crystal  system  theory  remark  result
hydroxylated monoclinic HfO₂(1̄11) surface (2.3 terminal OH/nm², 2.3 bridging OH/nm²)  C atom (in C9H17N2Zr; bonded to 3 H and N; one of 4 alike) of the adsorbed product of the step O-H* + ZrCp(NMe2)3 → O-Zr(C5H5)(NMe2)2* + HNMe2, 0.76 nm⁻² coverage  HSE06 ΔSCF on r²SCAN+rVV10 geometries  not checked against measurements; the product may have lower forms  C 1s core-level shift relative to C bonded to 3 H and N in gas-phase ZrCp(NMe2)3 -0.52 eV
bare α-Al2O3(1-102)  C atom (bonded to 3 H and O) of intact adsorbed MeOH, coverage 0.82 per nm²  HSE06 ΔSCF on r²SCAN+rVV10 geometries  not checked against measurements  C 1s BE shift referenced to C with 3 H and one O as bonded neighbours in methanol vapour -0.41 eV